Simulation summary

Formula; Space group; System; Theory; Remark; Result
YFe2CoC; No. 123; -; DFT (PBEsol); -; lowest optical phonon at the zone centre (negative if imaginary) 140.0 cm⁻¹
BaAg2SiO3Se; No. 35; -2% biaxial strain parallel to (100); r2SCAN meta-GGA; -; "energy relative to the unstrained cell 4.097 meV/atom; mean in-plane stress, positive in tension -1.875 GPa"
YAgSe2; No. 12; +3% biaxial strain parallel to (100); SCAN+rVV10; -; hole mass (harmonic mean over directions) 0.704 m_e
GaVSe4; Pnc2; -; PET-OMAD-S (machine-learned potential); -; volume 20.1 Å³ per atom
FeTeCl7; No. 1; P = 8 GPa; r²SCAN0; -; theoretical band gap 3.42 eV
Zr2FeZn3; No. 194; -; DFT (PBEsol); -; volume 15.4 Å³ per atom
Fe4IrPdSi2; No. 115; -; DFT (PBEsol); -; "density 9.977 g/cm³; mean distance to the nearest neighbour 2.495 Å; lattice constant a 4.062 Å; lattice constant c 5.832 Å; mean distance from the Pd site to its 8 nearest neighbours 2.508 Å"
Ni2GeSi; No. 129; -; DFT (PBEsol); -; formation energy -0.40 eV per atom
PtSTe; No. 216; -; DFT (PBEsol); -; "shear modulus (Hill average) 22.17 GPa; Young's modulus (Hill average) 57.35 GPa; elastic constant C11 66.34 GPa; elastic constant C12 36.29 GPa; elastic constant C44 28.77 GPa"
SnGe2S3; No. 11; -; DFT-LDA; doubtful: it includes the strain energy of another functional's geometry; formation energy -0.39 eV per atom
C8H4N2S2; No. 14; P = 6 GPa; HSE06+D3; -; "longest distance from H to its first shell of neighbours 1.078 Å; change in volume -22.00 %"
SrMnCl4; No. 10; parallel magnetic moments; r²SCAN+rVV10; -; volume 26.8 Å³ per atom